Q: What does DD-r2SCANH give for InGa3Al2P6 (P3m1, #156)?
A: The computed band gap is 2.01 eV.